Simulation summary

When a substitutional iridium impurity at the platinum site in Pt<sub>2</sub>CoZr in P4/mmm (sublattice concentration 1/16) is calculated with r2SCAN, the lattice constant a is 3.927 Å, the c-axis lattice parameter is 3.958 Å, the average nearest-neighbor distance at the 12-coordinate dopant site is 2.770 Å and the change in cell volume per atom is -0.114 %.
When a substitutional arsenic impurity at the tellurium site (next to 1 Cd and 3 Hg) in ordered Cd<sub>0.5</sub>Hg<sub>0.25</sub>Zn<sub>0.25</sub>Te in R3m (sublattice concentration 1/16) is calculated with r2SCAN, the lattice constant a is 4.522 Å, the c-axis lattice parameter is 44.77 Å, the average nearest-neighbor distance at the 4-coordinate dopant site is 2.583 Å and the change in cell volume per atom is -1.679 %.